Simulation summary

| compound | symmetry | case | functional | result |
|---|---|---|---|---|
| CaLu2S4 | Pnma | - | HSE06 | calculated band gap 2.4 eV |
| BiGaTeO6 (10-12) | #163 | - | r2SCAN+rVV10 | surface energy 1.0 J/m² |
| CuB4O7 | Cmcm | - | r2SCAN+U | net moment 0.0 μB per atom |
| YSbOS2 | #129 | - | rev-vdW-DF2 | volume 20 Å³ per atom |
| ZrTaC2 | R-3m | - | LDA | energy of formation -0.9 eV per atom |
| Cs3AcF6 (10-2) | #14 | - | r2SCAN | ionization potential 6.3 eV |
| In2BiSb | P-4m2 | - | r2SCAN+rVV10 | shear modulus 19 GPa; Young's modulus 50 GPa |
| Sc4ZrN5 | #71 | boron at an interstitial site | r2SCAN | binding energy of one added B atom -4.48 eV; volume that one added B atom takes up 8.1 Å³; change of the cell's net moment with one B atom added 0.00 μB |